Relaxed structures from a DFT study of interstitial H near the interface of Al2O3 on Ge(001)

They can include metastable forms and reference structures, such as a clean host or a free molecule. Learned potentials proposed many of the starting structures, and made any amorphous part.

A periodic cell (Al104Ge192H9O180, charge -1), relaxed in HSE06:
485
Lattice="11.3521 11.3521 0 -11.3521 11.3521 0 0.9681 0.4424 29.8057" pbc="T T T"
O -2.854 8.668 0.07
O 8.599 8.762 0.114
Ge -6.952 15.65 0.333
Ge 5.009 10.529 0.439
Ge -3.888 12.856 0.357
Ge 2.033 13.291 0.528
Ge 4.37 15.551 0.521
Ge -8.99 13.36 0.556
Ge -7.27 10.124 0.701
Ge 7.47 12.744 0.694
Ge -0.777 16.232 0.697
Ge -0.759 4.761 0.781
Ge 1.065 6.472 0.773
Ge -3.942 7.382 0.809
Ge -1.484 9.641 0.839
Ge 1.072 17.9 0.811
Ge -3.859 18.826 0.814
Ge -1.414 21.067 0.926
Ge -5.547 14.159 1.747
Ge 0.344 2.858 1.873
Ge 3.075 5.685 1.927
Ge -5.74 8.606 1.943
Ge 3.31 11.611 1.888
Ge 0.22 14.349 1.886
Ge 5.965 14.251 1.941
Ge 5.828 8.772 1.996
Ge -2.749 11.373 1.964
Ge 3.012 17.018 2.004
Ge -2.53 5.793 2.094
Ge 0.225 8.404 2.056
Ge -2.583 17.114 2.062
Ge 8.782 11.413 2.215
Ge -8.566 11.49 2.197
Ge 0.175 19.735 2.18
Ge 1.707 10.073 3.205
Ge 4.423 7.22 3.308
Ge -1.219 12.835 3.27
Ge -4.131 15.618 3.255
Ge -1.087 1.55 3.428
Ge 1.706 4.251 3.411
Ge -4.033 4.362 3.399
Ge -4.19 9.979 3.392
Ge -6.873 12.804 3.392
Ge 4.396 18.465 3.437
Ge 7.319 9.988 3.542
Ge 4.592 12.905 3.492
Ge 1.663 15.587 3.472
Ge 1.585 21.234 3.545
Ge -1.211 7.192 3.606
Ge -1.277 18.466 3.635
Ge 0.253 11.444 4.705
Ge -2.645 14.263 4.727
Ge -5.467 17.125 4.724
Ge -2.596 2.917 4.824
Ge 0.279 5.696 4.844
Ge -5.458 5.753 4.837
Ge 3.045 8.645 4.756
Ge -2.694 8.639 4.863
Ge -11.13 11.415 4.896
Ge -5.485 11.43 4.857
Ge 5.945 11.454 4.919
Ge -8.238 14.249 4.853
Ge 3.102 14.246 4.901
Ge 0.24 17.028 4.899
Ge 3.023 19.853 4.929
Ge -2.64 19.95 4.985
Ge 1.647 7.201 6.217
Ge 4.471 10.017 6.236
Ge -1.195 10.061 6.192
Ge -4.019 12.849 6.225
Ge 1.644 12.817 6.245
Ge -1.224 15.626 6.238
Ge -6.846 15.719 6.221
Ge -1.175 4.33 6.255
Ge -4.055 7.183 6.281
Ge -6.886 9.989 6.262
Ge 10.148 10.04 6.337
Ge -9.661 12.831 6.277
Ge 7.36 12.877 6.31
Ge 4.498 15.696 6.294
Ge -4.077 18.482 6.277
Ge 1.622 18.454 6.348
Ge 3.086 5.786 7.646
Ge 0.206 8.612 7.631
Ge 0.244 2.919 7.673
Ge -2.588 5.764 7.665
Ge -5.457 8.611 7.697
Ge 5.88 8.601 7.673
Ge -8.26 11.415 7.701
Ge 3.071 11.416 7.677
Ge -2.582 11.462 7.666
Ge 0.217 14.249 7.668
Ge -5.429 14.294 7.65
Ge 5.915 14.282 7.711
Ge -2.606 17.081 7.668
Ge 3.078 17.076 7.74
Ge 0.212 19.935 7.716
Ge 8.752 11.456 7.75
Ge 1.664 4.363 9.08
Ge -1.189 7.194 9.101
Ge 4.476 7.196 9.09
Ge -4.01 10.034 9.094
Ge 1.631 10.014 9.064
Ge 7.308 10.016 9.118
Ge 4.488 12.846 9.116
Ge -6.833 12.86 9.096
Ge -1.177 12.861 9.114
Ge 10.195 12.88 9.126
Ge -4.001 15.676 9.092
Ge 1.639 15.659 9.125
Ge 7.361 15.703 9.095
Ge -1.209 18.508 9.127
Ge 4.487 18.546 9.11
Ge 1.654 21.364 9.093
Ge 3.057 2.907 10.509
Ge 0.262 5.788 10.532
Ge 5.94 5.786 10.461
Ge -2.606 8.616 10.537
Ge 3.037 8.606 10.49
Ge 8.729 8.597 10.546
Ge -5.384 11.482 10.546
Ge 0.268 11.454 10.503
Ge 11.63 11.459 10.508
Ge 3.039 14.228 10.549
Ge -2.592 14.276 10.537
Ge 8.765 14.291 10.537
Ge 5.948 17.142 10.478
Ge 3.056 19.957 10.512
Ge 5.938 11.466 10.56
Ge 0.25 17.116 10.556
Ge 4.523 4.358 11.824
Ge 4.519 15.707 11.825
Ge -1.131 4.324 11.944
Ge -6.878 10.048 11.876
Ge 4.446 10.037 11.882
Ge -1.169 10.082 11.896
Ge 10.183 10.076 11.882
Ge 1.654 1.495 12.002
Ge -4.039 7.186 11.963
Ge 1.651 7.24 11.98
Ge 7.298 7.171 11.966
Ge 1.635 12.824 12.029
Ge -3.955 12.878 12.023
Ge 7.391 12.881 12.01
Ge -1.142 15.656 11.958
Ge 1.654 18.585 11.983
Ge 3.141 5.747 13.259
Ge -2.545 5.761 13.327
Ge -5.519 8.643 13.314
Ge 5.817 8.633 13.309
Ge -5.442 14.377 13.319
Ge 5.905 14.374 13.317
Ge -2.557 17.099 13.332
Ge 3.144 17.097 13.265
Ge 0.236 8.75 13.368
Ge -8.241 11.411 13.399
Ge 3.097 11.394 13.418
Ge -2.44 11.487 13.436
Ge 8.909 11.48 13.416
Ge 0.236 20.1 13.361
Ge 0.178 2.854 13.459
Ge 0.166 14.198 13.48
Ge -4.046 10.078 14.619
Ge 7.301 10.074 14.6
Ge 1.768 4.298 14.655
Ge -1.199 7.295 14.696
Ge -6.73 12.831 14.725
Ge 4.615 12.828 14.725
Ge 1.766 15.647 14.658
Ge -1.202 18.642 14.684
Ge 4.443 7.171 14.762
Ge -3.914 15.645 14.796
Ge 7.438 15.657 14.779
Ge 4.451 18.528 14.761
Ge 1.609 10.128 14.942
Ge 1.621 21.484 14.924
Ge 10.101 12.954 15.136
Ge -1.26 12.96 15.166
Ge 0.387 5.881 15.847
Ge 0.388 17.239 15.843
Ge -5.099 6.045 16.004
Ge 6.246 6.04 16
Ge -2.822 8.579 16.046
Ge 8.522 8.569 16.028
Ge -4.942 11.833 16.004
Ge 6.418 11.837 15.985
Ge -8.265 14.134 16.114
Ge 3.085 14.135 16.119
Ge 2.766 8.342 16.165
Ge 2.774 19.701 16.165
Ge -3.447 13.804 16.424
Ge 7.92 13.81 16.384
Ge 0.564 0.434 16.573
Ge 0.555 11.789 16.586
O -3.914 7.246 16.686
O 7.435 7.237 16.677
O 1.481 7.053 16.83
O 1.479 18.416 16.822
H -0.326 5.199 17.03
H -0.323 16.567 17.033
O 1.76 1.899 17.099
O 1.751 13.262 17.108
O -2.253 9.492 17.388
O 9.095 9.481 17.368
H -5.491 11.468 17.369
H 5.891 11.467 17.357
O -4.968 14.481 17.4
O 6.391 14.497 17.382
O -7.752 9.099 17.472
O 3.597 9.1 17.463
O 3.581 14.892 17.649
O 3.577 3.533 17.652
O 5.772 5.84 17.726
O 5.778 17.197 17.73
O 0.349 11.002 18.101
O -2.649 13.67 18.099
O 8.717 13.68 18.053
O 0.357 22.349 18.089
O -4.86 9.168 18.215
O 6.486 9.154 18.203
Al -6.1 15.57 18.411
Al 5.256 15.571 18.404
Al 6.604 7.347 18.545
Al -4.738 7.357 18.545
Al 1.854 3.146 18.585
Al 0.992 6.758 18.595
Al 1.838 14.513 18.583
Al 0.984 18.107 18.587
Al -6.556 9.181 18.693
Al 4.792 9.175 18.684
O 1.691 5.091 18.815
O 1.7 16.451 18.806
O 0.071 3.063 18.986
Al -2.988 9.377 19.003
Al 8.357 9.366 18.979
Al -4.29 13.77 19.026
Al 7.068 13.77 18.98
O 0.058 14.428 19.005
O 1.268 8.329 19.185
O -5.548 12.625 19.242
O 5.805 12.63 19.21
O 1.263 19.673 19.187
O -0.595 6.207 19.338
O -0.601 17.553 19.339
O -3.2 7.58 19.392
Al 0.353 9.782 19.393
O -3.206 18.924 19.389
Al 0.356 21.134 19.387
Al 9.88 13.579 19.54
O -6.269 7.687 19.581
O 5.068 7.683 19.575
Al -1.484 13.584 19.58
O -4.752 15.319 19.726
O 6.618 15.306 19.731
O 4.369 4.781 19.835
O -1.278 9.163 19.84
O 4.379 16.126 19.835
O -1.282 20.519 19.821
O -6.879 10.398 19.932
O 4.471 10.407 19.907
Al -0.136 4.582 20.034
O 7.732 10.663 20.029
O -3.616 10.665 20.067
Al -0.146 15.937 20.061
O 2.502 3.016 20.238
Al -5.301 11.285 20.229
Al 6.047 11.291 20.199
O 2.502 14.383 20.228
Al 2.715 4.935 20.336
Al -1.557 7.439 20.331
O 8.132 13.249 20.343
Al 2.721 16.295 20.327
Al -1.554 18.797 20.322
O -3.239 13.265 20.412
O -1.085 12.065 20.585
O 10.288 12.061 20.565
O -1.568 3.741 20.681
O 1.372 10.708 20.696
O -1.56 15.089 20.733
O 1.38 22.053 20.703
O 2.962 6.59 21.075
Al -8.23 10.491 21.101
Al 3.116 10.496 21.073
Al -5.71 15.8 21.138
Al 5.643 15.783 21.136
O 2.981 17.946 21.07
O 1.073 4.974 21.281
Al 4.533 7.51 21.267
Al 8.554 11.675 21.338
O 1.081 16.351 21.283
Al 4.552 18.861 21.269
Al -2.809 11.682 21.401
Al 8.426 14.475 21.61
O 5.67 6.148 21.696
O -0.175 7.386 21.72
Al 0.284 11.805 21.663
Al 11.647 11.805 21.662
Al -2.902 14.463 21.691
O 5.669 17.481 21.7
O -0.161 18.766 21.696
O -2.567 6.993 21.821
O -2.546 18.365 21.825
Al 2.755 2.404 21.887
Al 1.405 6.62 21.921
Al 2.756 13.747 21.862
Al 1.421 18.008 21.902
O -7.815 9.003 22.013
O 3.533 9.016 21.988
O -5.058 11.525 22
O 6.305 11.539 21.967
O -7.866 12.019 22.024
O 3.488 12.02 21.994
O -5.097 8.511 22.131
O 6.277 8.538 22.083
O 4.613 14.636 22.058
O -6.766 14.677 22.072
O 1.01 1.891 22.346
Al -4.266 6.978 22.291
Al 7.095 7.006 22.266
O 1.008 13.253 22.316
O -4.064 15.607 22.317
O 7.288 15.575 22.338
O 8.826 13.022 22.569
O -2.841 10.341 22.7
O 8.526 10.347 22.659
O -2.507 13.015 22.653
Al 4.951 11.982 23.034
Al -1.269 18.505 23.045
Al -1.305 7.128 23.055
Al -4.569 9.864 23.134
Al 6.787 9.878 23.099
Al -6.408 11.966 23.07
O -0.054 10.909 23.166
O 11.312 10.911 23.177
O 2.609 3.254 23.516
O 2.617 14.618 23.471
O 1.746 6.693 23.574
O 1.74 18.14 23.561
Al 3.884 9.116 23.739
Al -7.473 9.078 23.768
O 5.151 10.409 23.84
Al -7.023 14.83 23.819
Al 4.332 14.812 23.802
Al 9.785 10.266 23.934
O -6.213 10.39 23.875
O -3.945 17.829 23.938
O -3.946 6.438 23.958
Al -1.573 10.282 23.986
Al 0.938 14.074 24.033
Al 0.936 2.689 24.074
Al 7.14 15.933 24.1
Al -4.214 15.983 24.073
O -0.963 5.799 24.208
O -1.343 8.483 24.174
O -0.908 17.189 24.209
O -1.279 19.853 24.175
O 4.492 7.64 24.306
O -6.457 13.208 24.316
O 4.865 13.187 24.307
Al 8.902 13.18 24.281
O -1.024 2.878 24.402
Al -2.426 13.206 24.396
O -0.982 14.297 24.387
O 4.451 18.961 24.405
O -3.944 14.18 24.518
O -6.02 16.143 24.547
O 5.327 16.126 24.522
O -8.716 10.064 24.645
O 2.628 10.064 24.628
Al 1.078 10.948 24.569
O 7.41 14.105 24.557
Al 1.088 22.307 24.587
Al 0.78 5.95 24.709
Al 0.835 17.334 24.704
O 7.175 9.132 24.823
O -4.206 9.105 24.855
O -2.285 11.55 25.041
O 9.094 11.559 24.987
O 1.368 12.623 25.044
O 1.357 1.26 25.116
O 0.963 15.65 25.143
O 0.837 4.259 25.164
Al -1.349 15.8 25.346
Al -1.368 4.385 25.36
Al 4.918 6.405 25.391
Al -3.688 7.459 25.378
Al 7.68 7.481 25.372
Al 4.931 17.692 25.433
O -0.103 10.093 25.584
O -3.125 16.128 25.622
O -0.022 21.428 25.641
O -3.152 4.698 25.652
Al -0.645 8.304 25.921
Al -0.573 19.652 25.946
Al -6.075 12.83 26.044
Al 5.233 12.832 26.047
O 0.654 7.063 26.074
O 0.727 18.372 26.135
O -4.7 11.722 26.166
O 6.636 11.741 26.152
Al -4.862 9.978 26.299
Al 6.461 9.994 26.255
Al -3.926 14.642 26.256
Al 7.373 14.569 26.312
O -2.29 7.637 26.408
Al -8.051 10.216 26.353
Al 3.284 10.195 26.357
O -7.556 11.989 26.445
O -2.258 19.038 26.394
O -4.988 6.864 26.47
O 6.366 6.891 26.453
O 3.767 11.969 26.469
O 2.768 3.187 26.631
O 3.676 6.018 26.571
O -2.611 13.563 26.619
Al 8.473 11.663 26.72
O 2.828 14.5 26.665
O 3.817 17.274 26.75
Al -2.928 11.718 26.842
Al 2.174 12.836 26.759
O 5.736 14.325 26.817
Al 0.896 3.852 26.944
O 4.911 9.61 26.908
Al -9.13 12.861 26.865
O 8.581 13.467 26.88
O -5.455 14.217 26.912
Al 0.99 15.261 26.916
O -0.905 4.017 27.029
O 2.741 8.593 26.965
O -6.427 9.647 26.981
O -0.812 15.5 26.996
O 2.812 19.904 26.951
Al 2.085 6.941 27.214
O 1.709 11.024 27.209
O 7.963 9.989 27.307
O -9.538 10.991 27.315
Al 2.177 18.23 27.284
O -3.395 9.953 27.358
Al -0.069 10.594 27.429
O 0.65 13.593 27.437
Al 3.347 4.555 27.512
Al 0.023 21.924 27.484
O 0.641 2.195 27.56
O -0.642 8.934 27.64
O 10.066 11.726 27.602
O -1.31 11.804 27.625
Al 3.505 15.74 27.648
Al -1.112 13.706 27.683
O -0.583 20.27 27.679
O 1.673 5.207 27.753
Al 10.182 13.615 27.785
Al 9.036 8.712 27.934
O 1.827 16.494 27.881
Al -2.354 8.636 27.961
Al -4.942 6.789 28.271
Al 6.464 6.851 28.27
Al 3.983 19.958 28.326
Al 3.865 8.608 28.423
H -4.527 13.057 28.456
O -3.814 12.478 28.778
O -3.336 7.385 28.875
O 2.491 7.362 28.943
O 8.023 7.578 28.881
H 5.583 10.47 28.881
O -8.561 12.773 28.946
O 6.153 16.539 28.895
O 4.075 4.21 29.034
O 5.215 7.728 29.003
Al 2.146 11.033 28.976
O 2.584 12.715 28.983
O -4.764 16.645 29.02
O 2.565 18.791 28.989
O -6.039 7.83 29.051
Al -9.092 11.138 29.079
H -0.36 16.437 29.11
H -0.374 4.995 29.199
O 0.443 10.731 29.298
O -1.64 14.116 29.334
O 3.336 9.942 29.432
H -5.452 11.207 29.421
O 9.567 13.925 29.421
O 3.944 15.101 29.393
O 0.57 22.091 29.379
O -7.788 9.988 29.468
O 7.288 12.079 29.709
